SOGGA11 gives NbAs [I41md] (+2.4% biaxial strain in the (100) plane, other dimensions held) a strain energy per atom of 18.52 meV/atom and a mean in-plane stress σ_∥ (positive = tensile) of 7.442 GPa.

LDA gives AlInP₂ [I-42d] (+3% equibiaxial strain in (001), other strain components zero) a strain energy per atom of 20.82 meV/atom and a mean in-plane stress σ_∥ (positive = tensile) of 4.693 GPa.

r²SCAN+rVV10 predicts that In₅CoY [P4/mmm] has a calculated band gap E_g of 0.00 eV.

HSE03+SOC gives GaW₆Ti [Amm2] (remark: doubtful: the average over energy may be far from the value at the Fermi level itself, and can even change the other way) a mean density of states in a window of roughly ±0.2 eV centred on E_F of 0.398 states/eV per atom.

rVV10 predicts that TaVCSe₂ [P3m1] (+1.5% isotropic strain within the (11-20) plane) has a V/N of 17.1 A^3/atom.

RS-DDH predicts that MgSiO₃ post-perovskite (+2% strain along [010], no Poisson relaxation) has a calculated E_g (direct) of 8.029 eV. As measured, unstrained MgSiO3 (enstatite, Pbca) has a band gap of 8.8 eV (300 K, normal-incidence specular reflectance).

r2SCAN predicts that Ti₄CN₂O [P2/m] has a mean density of states in a window of roughly ±0.2 eV centred on E_F of 0.369 states/eV per atom.

HSE06 predicts that CrV₂Nb₃ [Cmmm] (+3.6% isotropic strain within the (001) plane) has a mean density of states in a window of roughly ±0.2 eV centred on E_F of 0.884 states/eV per atom, a strain energy per atom of 33.82 meV/atom and a mean in-plane stress σ_∥ (positive = tensile) of 10.11 GPa.